{"formula": "B1 scandium monoselenide", "case": "point defect Mo_Sc, site fraction 1/16", "xc": "LDA", "mean density of states in a window of roughly ±0.4 eV centred on EF [states/eV per atom]": 0.639}
{"formula": "Al5BN3As3", "sg": "#156", "xc": "GGA-PBEsol", "mean density of states in a window of roughly ±0.4 eV centred on EF [states/eV per atom]": 0.147}